First-principles data

| Crystal | Space group | Case | Method | Result |
|---|---|---|---|---|
| orthorhombic Ba₁₆HgPt₇O₂₄ | Amm2 | - | DFT-HSE06 | volume 17.7 Å³ per atom |
| orthorhombic VMnP | Pnma | - | DFT-r2SCAN | formation energy -0.75 eV per atom |
| rhombohedral Cd₂Fe₃RhO₈ | R-3m | - | r2SCAN+U | net magnetic moment 0.00 μB per atom |
| trigonal CsTa₆Nb₁₂C₉O₆ | P-31m | - | DFT-r2SCAN | mean surface energy of the equilibrium shape 0.67 J/m²; share of the equilibrium shape on its main form of face 77 %; flatness of the equilibrium shape 6.56; elongation of the equilibrium shape 1; sphericity of the equilibrium shape 0.53; formation energy of a 5 nm particle -1.102 eV per atom |
| rhombohedral magnesium hexafluorostannate | R-3 | - | DFT-r2SCAN | density 3.98 g/cm³; energy above competing phases -94 meV/atom; cohesive energy 4.45 eV/atom |
| CsHf15N18 | P-62m | - | r2SCAN+rVV10 | volume 14.2 Å³ per atom |
| rhombohedral LiCu₃HfTeS₃ | R3m | - | DFT-HSE06 | volume 21.2 Å³ per atom |
| triclinic Ca₈Ti₇TcO₂₄ | P-1 | - | DFT-HSE06 | theoretical band gap 2.62 eV |
| trigonal NaPt₈ | P-3m1 | - | a learned potential, on a structure that the potential relaxed and DFT didn't | volume by a learned potential, on a structure that it relaxed and DFT didn't 14.98 Å³ per atom; formation energy by a learned potential, on a structure that it relaxed and DFT didn't 0.001 eV per atom; energy above rivals by a learned potential, on a structure that it relaxed and DFT didn't 84 meV per atom |
| tetragonal RbLiSe | P4/nmm | - | r2SCAN+rVV10 | density 3.65 g/cm³; energy above competing phases -52 meV/atom; cohesive energy 3.11 eV/atom |
| KHg2InS4 | I222 | - | DFT-r2SCAN | volume 27.9 Å³ per atom |
| rhombohedral Ba₂La₂Cu₁₃ | R-3m | - | DFT-r2SCAN | volume 21.9 Å³ per atom |
| Na2Ba4Ca3MgB6N12 | C2/m | - | DFT-r2SCAN | volume 15.0 Å³ per atom |
| trigonal ScZr₃Mn₂Al₆ | P3m1 | - | DFT-r2SCAN | net magnetic moment 0.00 μB per atom |
| triclinic Ag₇CmV₇MoO₈F₃₂ | P1 | - | DFT-r2SCAN | density 4.96 g/cm³; energy above competing phases 26 meV/atom; cohesive energy 4.60 eV/atom |
| orthorhombic Ca₂LaMoO₅N | Cmc2₁ | (221) surface plane | DFT-r2SCAN | surface energy 0.79 J/m² |